[rev-vdW-DF2] S2 W1, 2D sheet, bilayer, 0° twist, S atop S: E_vac − E_VBM = 5.8 eV
[rev-vdW-DF2] Sb2 Sn1 Te4, 2D sheet, bilayer, one layer rotated by 180°, Te directly above Sb (remark: doubtful): E_vac − E_VBM = 4.9 eV
[PBE+D3(BJ)] GaSe, sheet, two layers, parallel, Se over Ga: E_vac − E_VBM = 5.5 eV
[r2SCAN+D3(BJ)-ATM] Se1 Te2 Y2, 2D sheet: E_vac − E_VBM = 6.2 eV
[HSE06+D3(BJ)] S2 Sn1, 2D sheet, double layer, interlayer rotation 180°, S–S eclipsed across the interface: E_vac − E_VBM = 7.3 eV
[r²SCAN] Cd1 Cl2, 2D sheet, bilayer, 0° twist, Cl atop Cl: E_vac − E_VBM = 8.3 eV
[rev-vdW-DF2] Bi1 Ge2 Sb1 Se5, 2D sheet, bilayer, 0° twist, Se atop Se (remark: doubtful): E_vac − E_VBM = 5.5 eV
[rSCAN] Hf1 S1 Se1, 2D sheet, parallel-stacked bilayer, S on top of Hf (remark: doubtful): E_vac − E_VBM = 6.1 eV
[LDA] S1 Se1 W1, 2D sheet, bilayer, 0° twist, S at the hollow site (remark: doubtful): E_vac − E_VBM = 4.5 eV
[rev-vdW-DF2] Bi2 Pb1 Te4, 2D sheet, two monolayers stacked with a 180° twist, tellurium above deeper-lying tellurium (remark: doubtful): E_vac − E_VBM = 5.2 eV
[HSE06] Cd2 Cl1 P1, 2D sheet, bilayer, 0° twist, Cd at the hollow site (remark: doubtful): E_vac − E_VBM = 4.8 eV
[HSE06@PBE] ordered In0.5Ga0.5Te, 2D sheet, double layer, interlayer rotation 180°, Te–Te eclipsed across the interface (remark: doubtful): E_vac − E_VBM = 5.5 eV
[optB86b-vdW] WSeTe, sheet (remark: doubtful): E_vac − E_VBM = 4.8 eV
[PBE+D3(BJ)] Se1 Te1 Zr1, 2D sheet, bilayer, 0° twist, Te at the hollow site (remark: doubtful: the smearing may have much effect on the result): E_vac − E_VBM = 5.3 eV
[SCAN] Tl2O, sheet, two layers, parallel, Tl over Tl: E_vac − E_VBM = 4.9 eV
[LDA] PbSe, sheet (remark: doubtful): E_vac − E_VBM = 6.5 eV